Computed values

molybdenum silicide (Mo3Si) [Pm-3n], Cr3Si-type structure, in shear on (001) along [110], other stresses relaxed by DFT (r2SCAN) -> d(Mo–Si) of the most stretched bond at shear strain γ = 0% 2.731 angstrom, d(Mo–Si) of the most stretched bond at shear strain γ = 1.4% 2.743 angstrom, d(Mo–Si) of the most stretched bond at shear strain γ = 3.5% 2.762 angstrom, d(Mo–Si) of the most stretched bond at shear strain γ = 7% 2.798 angstrom, d(Mo–Si) of the most stretched bond at shear strain γ = 10.5% 2.838 angstrom, d(Mo–Si) of the most stretched bond at shear strain γ = 14% 2.884 angstrom